Simulation summary

Q: What does r²SCAN+rVV10 give for a Ru adatom on Cu(110) (remark: the adatom is metastable, as it's lower once it enters or rearranges the surface)?
A: The distance to the nearest Cu atom (at its lowest site) is 2.44 Å, the height above the clean surface's outermost atom (at its lowest site) is 1.19 Å, the Bader charge (at its lowest site) is -0.04 e and the magnitude of its Hirshfeld spin moment (at its lowest site) is 2.22 μB.